First-principles data

* Y2SiGe (C2/m, No. 12), (2,2) superlattice: DFT (r2SCAN) mean distance from Si to its 2 nearest neighbours 2.540 Å, mean distance from Ge to its 2 nearest neighbours 2.628 Å
* Y2Si3Ge3 (Amm2, No. 38), (1,1) superlattice: DFT (r2SCAN) mean distance from Si to its 2 nearest neighbours 2.514 Å